According to r²SCAN+rVV10, NaGaSi₂N₄ (I4̄, #82) has a mean atomic volume of 10.5 Å³/atom.
At the a calculation of effective masses (r²SCAN on HSE06's structure, without spin-orbit coupling) level, BiNbO4 (C2/c) shows an effective hole mass mh* along the direction of smallest mass of 0.546 m_e, a largest principal effective mass of holes of 4.467 m_e and an energy separation between the highest and second-highest valence bands at the VBM k-point of 0.70 eV.
At the DFT (r2SCAN) level, Hf₆SbTe (C2, #5) shows a calculated band gap of 0.00 eV.
According to DFT (r2SCAN), Ga₂TeSe₂ (Cc, #9) has an electronic dielectric constant of 7.66, a minimum optical phonon frequency at q = 0 of 46 cm-1 and a highest phonon frequency at Γ with the non-analytical term correction of 289 cm-1.